DFT results

| formula | symmetry | case | method | remark | result |
|---|---|---|---|---|---|
| barium titanium sulfide | Pm-3m, #221 | - | SCAN | - | density of states N(E) averaged over approximately EF ± 0.2 eV 0.155 states/eV per atom; E − E(Amm2) 8.09 meV/atom |
| La2AgCuSi2 | P-6m2 | +1.6% uniaxial strain along [0001] | rSCAN | - | density of states N(E) averaged over approximately EF ± 0.2 eV 0.601 states/eV per atom |
| RhPt | R-3m | +0.8% biaxial strain in the (0001) plane | DFT-r2SCAN | - | density of states N(E) averaged over approximately EF ± 0.2 eV 1.632 states/eV per atom; mean Fermi velocity ⟨vF⟩ 4.378 10⁵ m/s; E_strain 2.356 meV/atom; mean biaxial stress (tension positive) 3.513 GPa |
| hcp gold | P6_3/mmc, #194 | - | DFT-PBEsol | - | density of states N(E) averaged over approximately EF ± 0.2 eV 0.314 states/eV per atom; mean Fermi velocity ⟨vF⟩ 12.67 10⁵ m/s |
| Nb3W2Mo | P3m1, #156 | - | revPBE | - | density of states N(E) averaged over approximately EF ± 0.2 eV 0.649 states/eV per atom |
| Ba2ZrNbO6 | P4/mmm, #123 | -1% strain applied along the [100] axis | DFT-PBE | - | density of states N(E) averaged over approximately EF ± 0.2 eV 0.234 states/eV per atom; E_strain 1.141 meV/atom; uniaxial stress (+ tensile, − compressive) -2.673 GPa |
| CoCu2Al2 | R3m, #160 | (0001) in-plane biaxial strain of +2% | LDA (VWN) | - | density of states N(E) averaged over approximately EF ± 0.2 eV 0.680 states/eV per atom; spin polarization near EF -34.92 %; maximum atom-resolved spin moment 0.871 μ_B |
| Ru3Co2Ga5 | R-3m, #166 | (0001) in-plane biaxial strain of -1.5% | DFT-PBE | doubtful | density of states N(E) averaged over approximately EF ± 0.2 eV 0.533 states/eV per atom |